Task: estimate the r2SCAN result for a neutral Li interstitial (Li_i) in LiBa3Ru2O9 (P-3m1) (pure-element reservoirs, 30-atom supercell).
Answer: defect formation enthalpy ΔHf -1.43 eV

Q: What does HSE06 give for a neutral Pt vacancy defect (VPt) (site 2 of 5) in Pt7Ag5 (Pmm2) (supercell size: 36 atoms, chemical potential limit: Pt-rich) (remark: doubtful: it includes the strain energy of another functional's geometry)?
A: The defect formation enthalpy ΔHf is 0.98 eV.

Q: What does mBEEF give for a neutral He interstitial in BeO (P63/m) (36-atom cell, Be-rich)?
A: The defect formation enthalpy ΔHf is 0.39 eV.

Task: estimate the PBEsol result for a neutral Li interstitial (Li_i) in LiAg3I4 (I-42m) (pure-element reservoirs, 32-atom supercell).
Answer: defect formation enthalpy ΔHf 0.37 eV

Q: What does r2SCAN give for neutral antisite Pd on the Ta sublattice (Pd_Ta) in Ta2VPd9 (P4/mmm) (pure-element reservoirs, 24-atom supercell) (remark: not the ground state; doubtful: it includes the strain energy of another functional's geometry)?
A: The defect formation enthalpy ΔHf is 0.15 eV.

Q: What does PBEsol give for a neutral Fe-on-Cr antisite (site 2 of 2) in MgFeCr4O8 (Imm2) (28-atom cell, from the pure elements)?
A: The defect formation enthalpy ΔHf is 1.76 eV.

Task: estimate the r²SCAN+rVV10 result for a neutral Pb-on-Te antisite (next to 3 Pb and 3 Sn) in Pb2CdSnTe4 (R3m) (32-atom cell, from the pure elements).
Answer: defect formation enthalpy ΔHf 1.78 eV

Task: estimate the r²SCAN+D4 result for a neutral H vacancy defect (VH) in CsNa2H2F (Immm) (pure-element reservoirs, 30-atom supercell).
Answer: defect formation enthalpy ΔHf 1.23 eV

Task: estimate the PBEsol result for a neutral Nb vacancy in TiNbCo4 (C2/m) (36-atom cell, from the pure elements).
Answer: defect formation enthalpy ΔHf 2.55 eV

Q: What does HSE06 give for neutral antisite Te on the Ga sublattice (TeGa) in ordered In0.6Ga0.4Te (C2/m) (pure-element reservoirs, 30-atom supercell) (remark: doubtful: it includes the strain energy of another functional's geometry)?
A: The defect formation enthalpy ΔHf is 0.99 eV.

Task: estimate the r2SCAN result for neutral antisite Zn on the Cu sublattice (ZnCu) (site 3 of 4) in Cu9ZnGa2 (P4/mmm) (pure-element reservoirs, 48-atom supercell).
Answer: defect formation enthalpy ΔHf 0.12 eV

Q: What does PBEsol give for a neutral C vacancy defect (VC) (next to 3 Si) in Sn2Si4C3Ge3 (P1) (pure-element reservoirs, 24-atom supercell) (remark: doubtful: a reported test of magnetic order or of stability may not show what is said of it)?
A: The defect formation enthalpy ΔHf is -1.13 eV.

Q: What does r2SCAN give for a neutral Zr interstitial (Zr_i) in HfZr3Ti4N4 (Pm) (pure-element reservoirs, 24-atom supercell)?
A: The defect formation enthalpy ΔHf is 4.88 eV.

Task: estimate the PBEsol result for a neutral Zr vacancy defect (VZr) in Zr2PtGa3 (P6_3/mmc) (pure-element reservoirs, 36-atom supercell).
Answer: defect formation enthalpy ΔHf 2.25 eV

Q: What does HSE06+D3(BJ) give for neutral F in an interstitial position (F_i) in Ta2WVS8 (Pmm2) (pure-element reservoirs, 24-atom supercell) (remark: doubtful: it includes the strain energy of another functional's geometry)?
A: The defect formation enthalpy ΔHf is -1.20 eV.

Q: What does r2SCAN give for a neutral W vacancy defect (VW) (next to 3 Ta and 5 W) in TaW4Mo (P-3m1) (pure-element reservoirs, 36-atom supercell) (remark: doubtful)?
A: The defect formation enthalpy ΔHf is 3.71 eV.

Q: What does r²SCAN+SOC give for neutral antisite Mg on the Zn sublattice (MgZn) in Mg2Rh2Zn (P4/mbm) (pure-element reservoirs, 40-atom supercell) (remark: doubtful: it includes the strain energy of another functional's geometry)?
A: The defect formation enthalpy ΔHf is 0.31 eV.

Q: What does PBEsol give for a neutral Zn vacancy defect (VZn) (site 1 of 2) in ZrPt5Zn4 (P4/mmm) (pure-element reservoirs, 40-atom supercell)?
A: The defect formation enthalpy ΔHf is 1.74 eV.

Task: estimate the SOGGA11 result for neutral antisite Sr on the Ba sublattice (SrBa) in BaSr2Cu (R3m) (pure-element reservoirs, 28-atom supercell) (remark: doubtful: it includes the strain energy of another functional's geometry).
Answer: defect formation enthalpy ΔHf -0.10 eV

Task: estimate the r²SCAN+SOC result for a neutral P vacancy defect (VP) in In2PBi (I-42d) (pure-element reservoirs, 32-atom supercell) (remark: doubtful: it includes the strain energy of another functional's geometry).
Answer: defect formation enthalpy ΔHf 2.13 eV

Task: estimate the HSE06 result for a neutral Te vacancy defect (VTe) (site 1 of 3) in Pb7S3SeTe3 (Cm) (pure-element reservoirs, 42-atom supercell) (remark: doubtful: it includes the strain energy of another functional's geometry).
Answer: defect formation enthalpy ΔHf 2.11 eV

Q: What does HSE06 give for a neutral H interstitial in Mg9InSn2 (P4/mmm) (24-atom cell, from the pure elements) (remark: doubtful: it includes the strain energy of another functional's geometry)?
A: The defect formation enthalpy ΔHf is 0.19 eV.

Q: What does PET-OMat-S (machine-learned potential) give for a neutral Mg interstitial in Rb2MgZnF6 (P4/mmm) (30-atom cell, from the pure elements)?
A: The defect formation enthalpy ΔHf is 0.92 eV.

Task: estimate the optB88-vdW result for a neutral Si vacancy defect (VSi) (next to 1 Ge, 1 Si and 2 Sn) in Sn3Ge3Si (Cm) (pure-element reservoirs, 42-atom supercell) (remark: doubtful: it includes the strain energy of another functional's geometry).
Answer: defect formation enthalpy ΔHf 0.96 eV

Task: estimate the SCAN+rVV10 result for a neutral Cs vacancy defect (VCs) in Cs2CuAuCl2Br4 (I4/mmm) (pure-element reservoirs, 30-atom supercell) (remark: doubtful: it includes the strain energy of another functional's geometry).
Answer: defect formation enthalpy ΔHf 5.18 eV

Task: estimate the r2SCAN result for neutral antisite Pt on the Pd sublattice (PtPd) (site 7 of 7) in PtPd14Bi (Amm2) (pure-element reservoirs, 32-atom supercell).
Answer: defect formation enthalpy ΔHf 0.04 eV

Task: estimate the HSE06 result for a neutral Ca-on-Ir antisite in Ca3Ir2B (C2/c) (24-atom cell, from the pure elements) (remark: doubtful: it includes the strain energy of another functional's geometry).
Answer: defect formation enthalpy ΔHf 3.15 eV

Task: estimate the r²SCAN+D3(BJ) result for a neutral Se vacancy defect (VSe) (site 3 of 3) in ordered GaSe0.5S0.5 (Cm) (pure-element reservoirs, 36-atom supercell).
Answer: defect formation enthalpy ΔHf 2.97 eV

Q: What does SevenNet-l3i5 (machine-learned potential) give for neutral antisite Pd on the Mg sublattice (PdMg) in MgTi2Pd9 (P4/mmm) (pure-element reservoirs, 48-atom supercell)?
A: The defect formation enthalpy ΔHf is 1.94 eV.

Task: estimate the HSE06 result for neutral O in an interstitial position (O_i) in SrMgInAl2 (Imm2) (pure-element reservoirs, 25-atom supercell) (remark: doubtful: it includes the strain energy of another functional's geometry).
Answer: defect formation enthalpy ΔHf -3.83 eV

Q: What does PET-OMAD-S (machine-learned potential) give for a neutral B vacancy defect (VB) (site 2 of 2) in La3B4 (Immm) (supercell size: 35 atoms, chemical potential limit: B-rich)?
A: The defect formation enthalpy ΔHf is 2.44 eV.

Task: estimate the PBEsol result for a neutral Ti vacancy defect (VTi) (site 2 of 2) in NbTi3O8 (C2/m) (pure-element reservoirs, 36-atom supercell).
Answer: defect formation enthalpy ΔHf 7.11 eV